Calculated properties

At the transition-state theory on rev-vdW-DF2//r²SCAN+rVV10 level, the reaction [C4H9O3P]H* + MoCl5 → [C4H9O3P]MoCl4* + HCl at a full inhibitor layer of butylphosphonic acid (bound by BuPO3H2 + OH* → PC4H10O3* + H2O; 1.4 per nm²), less one molecule per cell, on amorphous WO3 with 4.1 OH per nm² (a model of tungsten's native oxide) (1.46 nm² cell, gas at 10 Pa) (remark: not checked against measurements; from a constrained structure, not a true saddle; one patch of a glass that a learned potential made; the true top may be higher; with estimated vibrations) shows a Arrhenius activation energy of the reaction from the adsorbed state (400 °C) of 0.58 eV, a log10 of the rate constant of the reaction from the adsorbed state in s⁻¹ (400 °C) of 8.9 and a log10 of the reaction probability per collision (400 °C) of -3.2.
At the r²SCAN-D4//ωB97X-D3(BJ) level, the gas-phase dissociative electron attachment e⁻ + SiH3(nPr) → SiH3 + nPr⁻ (remark: not checked against measurements) shows a thermochemical threshold energy at 0 K of 3.47 eV.
At the r²SCAN + Boltzmann transport with a constant mean free path level, orthorhombic NiBi3 [Pnma, #62] (r²SCAN meta-GGA geometry, axes labelled c, a, b from longest to shortest) (remark: not checked against measurements; without dispersion, so weakly bound layers or chains may lie too far apart) shows a transverse orbital magnetoresistance Δρ/ρ (averaged over three axes, with field times mean free path at 100 T nm) of 3.3 %, a transverse orbital magnetoresistance Δρ/ρ (averaged over three axes, with field times mean free path at 1000 T nm) of 76 %, a longitudinal orbital magnetoresistance Δρ/ρ (averaged over three axes, with field times mean free path at 100 T nm) of 1.5 % and a longitudinal orbital magnetoresistance Δρ/ρ (averaged over three axes, with field times mean free path at 1000 T nm) of 24 %.
At the rev-vdW-DF2 level, HCl adsorbate on IrSi(011) with Si termination, indexed with axes b < a < c shows a Cl-H bond length within the adsorbate of 1.33 Å.
According to DFT-r2SCAN, an α-In2Se3-type monolayer of Ga2Se3 (at -1% biaxial strain, relaxed from a polar start, fourfold metal below and sixfold above) (remark: not checked against measurements) has a lattice constant of 3.755 Å, a thickness between its outer atomic planes of 6.32 Å, a height of the middle anion above the metals' mean of 0.358 Å, an out-of-plane 2D polarization (positive upward) of -11.46 pC/m, an electrostatic potential step (vacuum above minus below) of -1.295 V and a mean in-plane 2D stress (positive if tensile) of -1.43 N/m.
According to DFT-PBEsol, interfacial Mn in the Ru(0001)/N-TiN(111) coincidence interface (N-terminated TiN) (1.01 nm² of interface per solute atom, surface cell ratio 16:13, relative rotation 13.9°, residual TiN strain 0.3% / 0.3%) (remark: the same calculation in r2SCAN missed its lab check; an idealized interface, with no sites tried inside the TiN) has a Rice-Wang change in the work of separation per solute atom (negative if embrittling) (solute on the Ru fracture surface) of 0.58 eV.
According to DFT-r2SCAN, an O atom (bonded to 1 Ga and 2 Zn; 3.49 Å from the defect) at interstitial H (charge +1; as a hydroxyl; nearest metals Zn at 2.6 Å, In at 2.7 Å, In at 2.7 Å, In at 2.9 Å and Zn at 2.9 Å) in amorphous indium gallium zinc oxide with an atomic ratio of In:Ga:Zn = 5:1:6 (remark: such values missed their lab check; a learned potential made the glass; the sign means little, as η is near 1) has a quadrupole coupling C_Q of ¹⁷O of -5.10 MHz and a field-gradient asymmetry η of 1.
According to r²SCAN+rVV10, a free-standing (11-20) film of 4 cation layers cut from hexagonal (P-3m1) La2O3 (indexing cell: 3.9 × 3.9 × 6.1 Å, adsorbates: none) (remark: not checked against measurements) has an effective coordination number in cation layer 1 (counted from the surface, mean of both faces) of 4.0 and an effective coordination number in cation layer 2 (counted from the surface, mean of both faces) of 6.4.